Crystal, System, Theory, Remark, "Solute segregation energy, referenced to a substitutional site in bulk MoSi2 (negative values favour segregation) [eV]"
"substitutional Cu on Mo sites at the MoSi2(110)/TiN(111) interface (tetragonal MoSi2, N-terminated TiN)", "substituting on the most compressed Mo site, one solute atom per 0.71 nm², matched at 4:9 surface cells, rotated by 0.1°, TiN strained by 0.9% and 0.6%", DFT-r2SCAN, "not checked against measurements; an idealized interface, with no sites tried inside the TiN", -0.82